We ran r²SCAN+D3(BJ)-ATM on Th2NAsO in P3m1, no. 156 and found that its ε(0) is 25.